At the RPBE//rev-vdW-DF2 level, the dissociation of adsorbed MoBr4 into adsorbed MoBr3 and Br on N-precovered Mo(110) (8.0 N atoms per nm²) (surface cell area 1.12 nm²) (remark: the saddle has no imaginary mode on a rigid slab; the layer rearranges into a higher form than its reference, and a lower one may exist) shows an apparent activation barrier, referenced to the gas-phase reactant of -0.49 eV.
According to optB88-vdW//rev-vdW-DF2, the elementary step Ru(CO)5* → Ru(CO)4* + CO* on Ru(0001) at an H precoverage of 10.1 nm⁻² (surface cell area 1.59 nm²) (remark: the same calculation in rev-vdW-DF2 missed its lab check on clean surfaces' barriers; the search may have missed a lower arrangement of the layer) has an apparent activation barrier, referenced to the gas-phase reactant of -3.62 eV and a coverage-induced shift of the transition-state energy from its clean-surface value, both relative to the gas phase of 0.70 eV.